Calculated properties

According to r2SCAN+rVV10, RbThSe2F in P2_1/m, no. 11 has a distance to the next valence band of 0.01 eV.